Simulation summary

rocksalt magnesium monoxide, under +4.5% shear between [001] and [110] by LDA -> static dielectric constant 9.4; vs experimental value: unstrained MgO (Fm-3m): static permittivity 9.8 (at 10 GHz)
tetragonal yttrium oxide fluoride [P4/nmm], under +4.5% shear between [110] and [001] by PBEsol -> static dielectric constant 14.8